compound; space group; experimental value; method; formation enthalpy [eV atom⁻¹]
PtNi4; Immm; -; MACE-MPA-0 (machine-learned potential); -0.03
Hg6STe5; P3m1; -; DFT-PBEsol; -0.12
SrAg3; P63/mmc; -; RPA@r2SCAN; -0.17
RbBrCl2; R-3m; RbBrCl2 (phase not stated): formation enthalpy -116.2 kcal/mol (298 K); DFT-r2SCAN; -1.25